Simulation summary

PbZnTe2 [No. 115]; DFT (PBEsol) (remark: without LO-TO splitting); highest Γ-point phonon frequency 158 cm⁻¹
La4N2S3 [No. 58]; PW91 (remark: doubtful: it includes the strain energy of another functional's geometry); formation energy per atom -1.98 eV atom⁻¹
BaSrTi2O6 [Fm-3m], at 7.5 GPa; MACE-MPA-0 (machine-learned potential); V/N 12.2 Å3/atom
LiInCo4Se8 [F-43m]; HSE06 hybrid DFT (remark: doubtful: the step to a band edge, which was taken from another method's bands, may not hold here); calculated energy gap 0.94 eV
alpha-MoB2 [No. 191], +1.5% shear strain between [0001] and [11-20]; DFT (PBEsol) (remark: doubtful: differences from other cells or methods may come from unequal k-meshes, smearings or other settings; without LO-TO splitting); highest Γ-point phonon frequency 851 cm⁻¹
SrCaF4 [R-3m]; B3LYP; calculated direct band gap 9.586 eV
BiSbSTe2, sheet; HSE03; calculated direct band gap 1.654 eV
GaB5N5P [P3m1]; LAK; mean density of states in a window of roughly ±0.4 eV centred on E_F 0.246 states/eV per atom
SnGe6Si [P3m1]; SevenNet-0 (machine-learned potential); V/N 24.7 Å3/atom
Ta2NbW2C5 [No. 166], at 7.5 GPa; CHGNet 0.3.0 (machine-learned potential); V/N 10.7 Å3/atom
beta′-NbRu, +0.5% uniaxial strain along [110]; DFT (PBEsol); mean ε_trans -0.192 %
Ag5CuSn2 [No. 25]; DFT (PBE); unit-cell parameter a 4.791 Å; cell length b 5.927 Å; c 5.263 Å; ρ 9.336 g/cm³; average nearest-neighbour interatomic distance 2.919 Å; distance from silver to the closest atom in its first coordination shell 2.883 Å
GaAlN2 [P3m1]; SevenNet-0 (machine-learned potential); formation energy per atom -0.99 eV atom⁻¹
WTiO4 [Pmn21], at 6 GPa; DFT (PBEsol); V/N 10.5 Å3/atom
Cu3FeSi4 [No. 146], at 5 GPa; PET-MAD-S 1.6 (machine-learned potential); V/N 11.7 Å3/atom
ordered Si0.5Ge0.5 [No. 25]; GFN1-xTB (tight binding); bulk modulus K 78 GPa
ordered Hg0.5Zn0.5S [No. 160]; DFT-LDA; V/N 21.6 Å3/atom
ordered Sn0.25Si0.25Ge0.5 [No. 122], -2% biaxial strain in the (001) plane; DFT (PBEsol) (remark: without LO-TO splitting); highest Γ-point phonon frequency 404 cm⁻¹
K6Si2O7 [No. 14], +4.5% biaxial strain in the (100) plane, other dimensions held; r2SCAN meta-GGA; m_e* 0.49 m0
MgSn5O6 [No. 99], +1.6% biaxial strain in the (001) plane, other dimensions held; MS2; m_e* 0.36 m0
KLiZnS2 [No. 119]; DFT (PBEsol); formation energy per atom -1.15 eV atom⁻¹
Pt2CuHg [No. 225]; DFT (PBEsol); V/N 15.4 Å3/atom
Fe [No. 225]; PW91 (remark: doubtful); net magnetization 0.47 μ_B/atom; vs experiment: Fe (Im-3m): saturation moment per atom = 2.22 μB (bulk)
ordered Sn0.2Si0.8C [No. 82]; PET-MAD-S 1.6 (machine-learned potential) (remark: without LO-TO splitting); highest Γ-point phonon frequency 810 cm⁻¹
Ge3Si7 [Cm], +1.2% uniaxial strain along [100]; PET-OMAD-S (machine-learned potential); V/N 20.9 Å3/atom
PdRu3GeSi3 [No. 6]; DFT (PBE) (remark: doubtful: it includes the strain energy of another functional's geometry); formation energy per atom -0.49 eV atom⁻¹
PtFe [No. 141]; DFT (PBE); mean density of states in a window of roughly ±0.2 eV centred on E_F 0.855 states/eV per atom; average band velocity magnitude at E_F 3.135 10⁵ m/s; spin polarization near the Fermi level -55.60 %; largest on-site spin moment 2.836 Bohr magnetons; vs experiment: PtFe (CuAuI type, P4/mmm): ordered moment = 2.8 μB (for Fe, 300 K, atomically ordered)
SnPtS4 [C2/m], -1.5% biaxial strain in the (001) plane; optB88-vdW; total energy per atom referenced to zero strain 3.361 meV/atom; average in-plane stress (tensile positive) -1.657 GPa
Be2InN2Cl [No. 187]; DFT (PBE) (remark: doubtful); one-third of the trace of the high-frequency dielectric tensor 6.515; mean long-wavelength refractive index 2.552
ordered Hg0.5Zn0.5O [No. 156]; DFT (PBE); V/N 15.0 Å3/atom
Cs2GeF6 [No. 225]; DFT (PBEsol); lowest Γ-point phonon frequency excluding acoustic modes (imaginary reported as negative) 58.96 cm⁻¹; one-third of the trace of the high-frequency dielectric tensor 2.107; mean long-wavelength refractive index 1.452; Δn (n_e − n_o) 0.000
Li2TaNbO6 [No. 148], +1.2% biaxial strain in the (0001) plane; DFT (PBE); calculated direct band gap 2.973 eV